First-principles data

Formula	Space group	System	Functional	Remark	Result	experimental value
chalcopyrite LiInSe2	-	(110) surface, 8.4 Å film	MACE-MPA-0 (machine-learned potential)	-	surface energy 0.39 J/m2	-
Al2In3GaN6	Cm	-	HSE06@PBE	-	computed band gap 2.21 eV	-
Bi2Te3	R-3m	atomically thin sheet, 1 layer	PBE+D3(BJ)	-	ionization energy 5.37 eV	Bi2Te3 (R-3m): ionisation energy 5.3 eV (photoemission threshold)
GaAl3In2N6	P3m1	Zn_{Ga} defect, 1 in 4	MACE-MPA-0 (machine-learned potential)	-	substitution energy 1.27 eV	-
Zr2V3Fe	R-3m	Sc substituting for Zr, 12.5% Sc	PBEsol	-	density of states within about 0.4 eV of the Fermi level 1.019 states/eV per atom	-
Sn3Ge5	P3m1	neutral Sn vacancy (site 2 of 3), 32-atom cell, Sn-rich	r2SCAN	doubtful: it includes the strain energy of another functional's geometry	formation energy 2.71 eV	-
GeSi3	P2/m	-	HSE06@PBE	-	computed smallest direct gap 0.978 eV	-
In6AlGaP8	P1	-	PBE	-	density 4.299 g/cm³; mean distance to the nearest neighbour 2.481 Å; lattice constant a 7.926 Å; lattice constant b 7.942 Å; lattice constant c 8.242 Å; mean distance from Ga to its 4 nearest neighbours 2.442 Å	-
MnFeTe2	P-3m1	(11-20) surface, 6.1 Å film	PBEsol	-	surface energy 0.87 J/m2	-
Pb2SeS	-	atomically thin sheet	revTPSS	doubtful: the cell and its end members may not have kept one structure	energy of mixing from PbSe and PbS as such sheets 9.987 meV/atom	-
WMoS2Se2	Cm	atomically thin sheet, 1 layer	vdW-DF	doubtful: it includes the strain energy of another functional's geometry	formation energy -0.64 eV/atom	-
MgS	P63mc	Al_{Mg} defect (site 4 of 4), 1 in 24	PBEsol	doubtful	net spin moment of the cell 0.500 μB; largest spin moment on one atom 0.025 μB	-
Ge4TeSe3	R3m	-	PET-OMAD-S (machine-learned potential)	-	volume 23.5 Å³/atom	-
alpha-MoGe2	-	(001) surface, 8.5 Å film	PBE	-	work function 4.06 eV	-
AuScO2	P63/mmc	(10-10) surface, 13.9 Å film	WC	-	ionization energy 5.21 eV	-
CdS	P63mc	(10-10) surface, 10.9 Å film	WC	-	electron affinity 4.63 eV	CdS (wurtzite, P63mc): electron affinity 4.73 eV